compound & symmetry & system & functional & remark & average electron effective mass [mₑ] & expt. \\
\hline
trigonal Ga$_{5}$AlN$_{6}$ & P3m1 & +1% [11$\bar{2}$0] uniaxial strain & GLLB-SC & - & 0.21 & - \\
CuAu-ordered Al$_{0.5}$Ga$_{0.5}$As & - & - & DFT-LDA & doubtful & 0.14 & - \\
Li2TaNbO6 & R3 & -1.5% biaxial strain in the (11-20) plane & vdW-DF-cx & - & 1.01 & - \\
SiSe2 & Ibam & -1.2% uniaxial strain along [001] & PBE+D3 & - & 0.72 & - \\
orthorhombic InGaAlN$_{3}$ & Imm2 & (001) biaxial strain, ε = +3.6% & DFT (r2SCAN) & - & 0.16 & - \\
trigonal CaMg$_{2}$PBi & P3m1 & (11$\bar{2}$0) biaxial strain, ε = +2.4% & WC & doubtful & 0.11 & - \\
monoclinic ordered Mg$_{0.125}$Cd$_{0.5}$Zn$_{0.375}$O & Pm & -2.4% [001] uniaxial strain & revTPSS & doubtful: the gap is so narrow that the bands may be inverted & 0.07 & - \\
rhombohedral ordered Sc$_{0.6}$In$_{0.4}$N & R$\bar{3}$m & -2% [0001] uniaxial strain & DFT (PBEsol) & - & 0.39 & - \\
tetragonal Pb$_{2}$TiSnO$_{6}$ & P4/mmm & - & DFT (PBEsol) & doubtful & 0.71 & - \\
tetragonal Ta$_{2}$O$_{5}$ (ditantalum pentoxide) & I4/mmm & - & DFT (PBEsol) & - & 0.39 & - \\
BiScN2 & C2/m & - & DFT (PBE) & - & 0.45 & - \\
ordered Sn$_{0.75}$Ge$_{0.25}$S$_{2}$ & - & two-dimensional (2D) nanosheet & DFT (PBE) & - & 0.40 & - \\
MgSn5O6 & Pm & - & r2SCAN+D3(BJ) & - & 0.46 & - \\
NaCl-type baria & - & - & DFT-LDA & - & 0.46 & BaO (phase not stated): electron mass = 0.86 m_e (500 to 700 K, polaron, Hall mobility) \\
tetragonal ordered ScTa$_{0.5}$Nb$_{0.5}$O$_{4}$ & I$\bar{4}$ & (001) biaxial strain, ε = -2% & DFT (r2SCAN) & - & 2.72 & - \\
alpha-PbF2 & Pnma & +1% biaxial strain in the (010) plane, other dimensions held & DFT (PBE) & doubtful & 0.82 & - \\